Computed values

Crystal, Space group, System, Theory, Remark, ω_max(Γ) [1/cm]
mu-Ta₇Ni₆, -, -, GGA-PBEsol, without LO-TO splitting, 340
SnTeSe₄, "C2/m, no. 12", -, rev-vdW-DF2, without LO-TO splitting, 228
Ba3SrNi2Sb2O12, P-4m2, -, CHGNet 0.3.0 (machine-learned potential), without LO-TO splitting, 545
MgIrCuZn, "Pmmm, no. 47", -, SevenNet-l3i5 (machine-learned potential), doubtful: it relaxed to a cell whose proportions differ from the given one's by over 8%; without LO-TO splitting, 298
WMoS3Se, -, "sheet, +1% uniaxial strain in its plane, at right angles to a shortest lattice vector", Stillinger-Weber (force field), without LO-TO splitting, 490
Pd₃Pt₂Ni₃, "R3m, no. 160", -, EAM (force field), without LO-TO splitting, 255
Sr2GaSe4, P21/c, -, r²SCAN, without LO-TO splitting, 287
Ti₃FeTe₆, "R3̄, no. 148", -, GGA-PBEsol, without LO-TO splitting, 275
Mn4PtPd2Ni3, P4mm, -, MACE-MPA-0 (machine-learned potential), without LO-TO splitting, 236
TaCu2, Immm, -, PET-OMat-S (machine-learned potential), doubtful: it relaxed to a cell whose proportions differ from the given one's by over 8%; without LO-TO splitting, 207
CaAgSb, "P6̄m2, no. 187", -, GGA-PBEsol, without LO-TO splitting, 201
Sn3Ge12C, P3m1, -, MACE-MPA-0 (machine-learned potential), without LO-TO splitting, 446
C₃H₉In, "P4₂/n, no. 86", at 4.5 GPa, r2SCAN+D3(BJ), without LO-TO splitting, 3232
AgIn₂Bi, "R3m, no. 160", -, SevenNet-0 (machine-learned potential), without LO-TO splitting, 106
Mg₄Pt₂GaGe, "P6̄m2, no. 187", -, MACE-MPA-0 (machine-learned potential), without LO-TO splitting, 316
CoPtPd2, Pmm2, -, r²SCAN, without LO-TO splitting, 214